Simulation summary

## hydroxylated bixbyite In2O3(111) with 3.4×10¹⁴ cm⁻² bridging OH groups, reaction OH* + EtSH → SEt* + H2O (surface group's replacement), lateral cell area of 1.78 nm²
rev-vdW-DF2//r2SCAN+rVV10 results
remark: not checked against measurements; a barrierless path may exist; a higher saddle may lie on the way; the saddle covers only a later part of the step; the saddle covers only part of the step
energy barrier of the reverse surface reaction, from adsorbed products: 0.53 eV

## otherwise H-terminated Ge(001)-(2×1), reaction AsH2* + H* → AsH* + H2(g) (elimination from an adsorbed fragment; the group's H leaves with the other site's H) at the two atoms of one dimer (Ge-AsH2 and Ge-H), lateral cell area of 2.56 nm²
HSE06-D3(BJ)//r2SCAN+rVV10 results
remark: not checked against measurements; the path's product lies well above the lowest
energy barrier of the reverse surface reaction, from adsorbed products: 0.06 eV

## OH-terminated SiO2(101) (α-cristobalite, single silanols, 4.9 OH nm⁻²), etch step (*O)SiF3 + HF(g) + NH3(g) → *OH + NH3(g) + SiF4(g) (HF breaking the last Si-O back bond, with NH3 as the proton's relay), 1.63 nm² slab model
HSE06-D3(BJ)//r2SCAN+rVV10 results
remark: r2SCAN+rVV10 missed its lab check on barriers; a barrierless path may exist; a higher saddle may lie on the way; a lower path may exist; the saddle covers only a later part of the step; the saddle covers only part of the step
activation barrier in the backward direction from an intermediate: 0.45 eV

## non-defect Si-O bond near the interface of a-SiO2 covered by a-HfO2, 1.3 Å into the amorphous SiO2 from interface 1, total charge 0, reaction: among the atoms of Si-O + HCl, a step that breaks Cl-H and forms O-H and Si-Cl
r2SCAN+rVV10 results
remark: one path at one site in one model; a more direct path may be much lower; the climb out of an intermediate well exceeds this barrier; more than one step, with one saddle converged; not checked against measurements
E_a,rev: 0.18 eV

## GaAs(001)-c(4×4)α, otherwise clean, reaction C(CH3)3* → H* + CH2C(CH3)2(g) (β-hydride elimination; the group's β H atom goes to a surface Ga atom that is two bonds from its site) at the two atoms of one dimer (Ga-C(CH3)3 and bare As), dimer at the centre of its block, simulation cell of 1.28 nm²
HSE06-D3(BJ)//r2SCAN+rVV10 results
remark: not checked against measurements
energy barrier of the reverse surface reaction, from adsorbed products: 1.27 eV

## near-interface Si dangling bond with three O back-bonds at SiO2/Si-strained Si0.75Ge0.25(001), 3.6 Å into the amorphous SiO2 from interface 2, total charge 0, reaction: Si• + H2O → Si-OH + H
RPBE results
remark: one path at one site in one model; the bonds that change differ from those named; the released atom ends up bonded, not free; more than one step, with one saddle converged; not checked against measurements
E_a,rev: 1.71 eV

## Si(111) surface with each topmost Si atom capped by a single OH, etch step (*Si)3Si(OH) + H2O(g) + H2O(g) → (*Si)2Si(OH)2 + *SiH + H2O(g) (H2O breaking the Si-Si back bond, with a second H2O as the proton's relay), 1.15 nm² slab model
RPBE//r2SCAN+rVV10 results
remark: r2SCAN+rVV10 missed its lab check on barriers; a barrierless path may exist; a higher saddle may lie on the way; the saddle covers only a later part of the step; the saddle covers only part of the step
backward activation energy E_a,b (adsorbed products as reference): 1.93 eV

## 3/4-ML Cl-covered GaN(0001) (ML = one Cl per top Ga), etch step *GaCl + HCl(g) → *GaCl-Cl + H (on 1 N), where Cl is shared with Ga and Ga (HCl splitting its H-Cl bond), 1.05 nm² cell, Ga site starting with 1.94, 1.95 and 1.97 Å bonds to N and one 2.17 Å bond to Cl
rev-vdW-DF2//r2SCAN+rVV10 results
remark: not checked against measurements; a higher saddle may lie on the way; a lower path may exist; the polar slab has an unscreened field; the saddle covers only a later part of the step; the saddle covers only part of the step
reverse reaction barrier: 0.98 eV

## surface-chlorinated rutile-type TiO2(110) with Cl areal densities of 2.6 nm⁻² (terminal) and 2.6 nm⁻² (bridging), etch step *TiCl2 + HF(g) → *TiCl2-F + H (on 1 O), where F is shared with Ti (HF splitting its H-F bond), initial-state bond distances from one Ti at the site: 1.83, 1.84, 1.96 and 2.01 Å to O, 2.47 and 2.50 Å to Cl, surface cell of 1.15 nm²
ωB97M-V//r2SCAN+rVV10 results
remark: not checked against measurements; a higher saddle may lie on the way; includes the strain of a crowded layer; other bonds change too; sensitive to the slab's thickness; the product isn't quite the equation's; the saddle covers only a later part of the step; the saddle covers only part of the step
reverse reaction barrier: 1.28 eV

## bare monoclinic ZrO2(001), etch step *ZrBr2 + HBr(g) → *ZrBr2-Br + H (on 1 O), where Br is shared with Zr (HBr splitting its H-Br bond; once the site has reacted with 2 HBr), 1.07 nm² cell
RPBE//r2SCAN+rVV10 results
remark: not checked against measurements; a barrierless path may exist; the molecule first splits at other atoms; the product isn't quite the equation's; the saddle may be that of another motion; the surface is metastable, as it has a lower form
activation barrier in the backward direction from an intermediate: 0.35 eV

## (2×2) reconstruction of clean InAs(111)B, reaction Sb(CH3)3(g) → Sb(CH3)2* + CH3* (dissociative adsorption) at two atoms of one trimer (bare As and bare As), lateral cell area of 1.92 nm²
HSE06-D3(BJ)//r2SCAN+rVV10 results
remark: r2SCAN+rVV10 missed its lab check on barriers; other bonds change too
E_a,rev: 1.97 eV

## amorphous Si3N4 with NH2 and NH surface densities of 4.3 and 4.3 nm⁻², etch step (*N)3SiF + HF(g) → (*N)2SiF2 + *NH (HF breaking the Si-N back bond, with a neighbouring group of the surface as the proton's relay), Si site with initial bond lengths Si-F 1.61 Å and Si-N 1.74, 1.74, 1.75 Å, breaking the 1.74 Å bond, 1.16 nm² cell
r2SCAN+rVV10 results
remark: this method missed its lab check on barriers; a higher saddle may lie on the way; its edge-sharing tetrahedra may be unusually reactive; one patch of a glass that a learned potential made; one site of one small amorphous model; the saddle covers only a later part of the step; the saddle covers only part of the step; the surface is metastable, as it has a lower form
E_a,rev: 2.26 eV

## (2×1)-reconstructed diamond(100) surface, each dimer carbon bonded to a single H, etch step (*C)2(*CH)CH + HCl(g) → (*C)2CHCl + *CH2 (HCl breaking the C-C dimer bond), 1.01 nm² slab model
HSE06-D3(BJ)//r2SCAN+rVV10 with a CCSD(T) cluster correction results
remark: r2SCAN+rVV10 missed its lab check on barriers; a higher saddle may lie on the way; the saddle covers only a later part of the step; the saddle covers only part of the step
E_a,rev: 0.79 eV

## a Si dangling bond (backed by three Si) near the interface of HfO2 on Si(001), 0.6 Å into the Si from interface 1, the upper (001) face of Si against HfO2, total charge -1, reaction: Si-H + H in a bond of the channel → bare Si + H2
HSE results
remark: one path at one site in one model; the products have a lower arrangement; this method missed its lab check
E_a,rev: 0.72 eV
reaction energy: 0.15 eV

## regular O atom near the interface of Al2O3 on cation-terminated In0.5Ga0.5As(001), 0.5 Å into the amorphous Al2O3 from interface 1, the upper cation-terminated (001) face of In0.5Ga0.5As against Al2O3, total charge +1, reaction: H in a bond of the channel → H on the interface's O
r²SCAN results
remark: one path at one site in one model; the bonds that change differ from those named; the products have a lower arrangement; not checked against measurements
E_a,rev: 0.40 eV
reaction energy: 0.45 eV

## bare c(4×4)β-reconstructed AlAs(001) surface, reaction Ga(C2H5)3(g) → Ga(C2H5)2* + C2H5* (dissociative adsorption) at the two atoms of one dimer (bare As and bare As), dimer at the centre of its block, simulation cell of 1.28 nm²
rev-vdW-DF2//r2SCAN+rVV10 results
remark: r2SCAN+rVV10 missed its lab check on barriers; other bonds change too
E_a,rev: 0.56 eV